Computed values

1. 2H-ScCuO2 (space group P63/mmc), (11-20) surface, 8.1 Å film: PET-MAD-S 1.6 (machine-learned potential) γ_surf 1.29 J m-2
2. ilmenite-type lithium niobate(10-11) (space group R-3, rhombohedral), 4.3 Å thick: SevenNet-0+D3(BJ) (machine-learned potential) γ_surf 0.98 J m-2